Computed values

Formula & Symmetry & Functional & Bulk modulus B [GPa] & experiment \\
\hline
La6AsP2Te3 & C2/m & r2SCAN+rVV10 & 68 & - \\
Zn$_3$Pd$_2$Mg$_2$ & C2/m & r2SCAN meta-GGA & 101 & - \\
Cu$_2$ScSi & Cmcm & r2SCAN meta-GGA & 127 & - \\
KCO$_2$N$_3$ & P2$_1$/c & r2SCAN meta-GGA & 17 & - \\
Al$_5$AuV$_6$ & Immm & r2SCAN meta-GGA & 125 & - \\
Ca6Si2NF & Fm-3m & r2SCAN meta-GGA & 56 & - \\
GeF$_2$ & Pnma & r2SCAN+rVV10 & 20 & - \\
U$_2$FeS$_5$ & C2/c & r2SCAN meta-GGA & 85 & - \\
C$_{12}$H$_{14}$Cl$_4$N$_2$O$_2$U & P$\bar{1}$ & r2SCAN+rVV10 & 17 & - \\
GaTaO4 & Pbcn & r2SCAN meta-GGA & 252 & - \\
SnBe$_2$SiAs$_4$ & I$\bar{4}$ & r2SCAN meta-GGA & 75 & - \\
Mo$_4$NbSc & F$\bar{4}$3m & r2SCAN meta-GGA & 200 & - \\
Al$_4$Ag$_4$Sr & I4/m & r2SCAN meta-GGA & 72 & - \\
Bi$_3$Te$_2$Se & P$\bar{3}$m1 & r2SCAN+rVV10 & 33 & - \\
NbAcO$_4$ & I4$_1$/a & r2SCAN meta-GGA & 110 & - \\
Rh2AgSn & Fm-3m & r2SCAN meta-GGA & 182 & - \\
GeS & I4/m & r2SCAN+rVV10 & 22 & GeS (alpha-SnS type, Pnma): bulk modulus = 40.7 GPa \\
MgCoZn12 & C2/m & r2SCAN meta-GGA & 92 & - \\
Cu6GaSn & P-6m2 & r2SCAN meta-GGA & 136 & - \\
Ni$_{10}$ScY & Pmmm & r2SCAN meta-GGA & 170 & - \\
ZrTiGe & P4/nmm & r2SCAN meta-GGA & 134 & - \\
α-ReO$_2$ & - & r2SCAN meta-GGA & 230 & - \\
AlGaCu$_2$Te$_4$ & I$\bar{4}$2m & r2SCAN+rVV10 & 59 & - \\
VTbB$_4$ & Pbam & r2SCAN meta-GGA & 216 & - \\